Task: estimate the transition-state theory on RPBE with r2SCAN+rVV10's prefactor result for a single tin atom on the (100) face of tungsten (remark: the same calculation in r2SCAN+rVV10 missed its lab check on barriers).
Answer: single-path hopping rate in the most favourable direction at 25 °C 2.4e-05 s⁻¹, single-path hopping rate in the most favourable direction at 100 °C 0.072 s⁻¹, single-path hopping rate in the most favourable direction at 250 °C 650 s⁻¹ and single-path hopping rate in the most favourable direction at 400 °C 100000 s⁻¹

Task: estimate the detailed balance with unit sticking on r2SCAN+rVV10//rev-vdW-DF2 result for CH3CHCH2 adsorbed on Si-terminated Mo5Si3(110) (remark: the same calculation in rev-vdW-DF2 missed its lab check on binding energies).
Answer: log10 k_des(200 °C) in s⁻¹ 1.9, log10 k_des(300 °C) in s⁻¹ 4.6 and log10 k_des(400 °C) in s⁻¹ 6.5